Computed values

Crystal & System & Theory & Remark & Result \\
\hline
an O vacancy near the interface of amorphous SiO2 on amorphous InGaZnO4 (model 2) & 0.4 Å into the amorphous SiO2 from interface 1, total charge +2, reaction: H in the O vacancy + H on a nearby anion → the vacancy + H2 & r2SCAN + transition-state theory with a kT/h prefactor & one path at one site in one model; no saddle lies above both ends; not checked against measurements & log10 of the zero-point-corrected forward rate per second (at 125 °C) -7.9; log10 of the zero-point-corrected forward rate per second (at 400 °C) 0.8 \\
C dangling bond (backed by three Si, a C adatom over a second-layer C) near the interface of SiO2 on the polar faces of 4H-SiC & 0.5 Å into the amorphous SiO2 from interface 1, the Si face, (0001), of 4H-SiC against SiO2, total charge 0, reaction: C• + H2 → C-H + H & r2SCAN+rVV10 + transition-state theory with a kT/h prefactor & one path at one site in one model; the released atom ends up bonded, not free; the same calculation in HSE06 missed its lab check & log10 of the zero-point-corrected forward rate per second (at 125 °C) 7.0; log10 of the zero-point-corrected forward rate per second (at 400 °C) 9.6; log10 of the zero-point-corrected reverse rate per second (at 125 °C) -18.2; log10 of the zero-point-corrected reverse rate per second (at 400 °C) -5.3 \\